Computed values

Within r2SCAN meta-GGA, Sr$_{2}$IrCu$_{3}$Sn$_{4}$ (No. 115) is found to have a volume-specific absorption cross-section σ$_{abs}$/V of a small sphere in H₂O (400–700 nm) of 25 μm²/μm³ and a volume-specific absorption cross-section σ$_{abs}$/V of a small sphere in H₂O (700–1350 nm) of 4.7 μm²/μm³. Within r2SCAN meta-GGA, Sr$_{3}$YPd$_{8}$ (No. 160) is found to have a volume-specific absorption cross-section σ$_{abs}$/V of a small sphere in H₂O (400–700 nm) of 19 μm²/μm³ and a volume-specific absorption cross-section σ$_{abs}$/V of a small sphere in H₂O (700–1350 nm) of 5.0 μm²/μm³.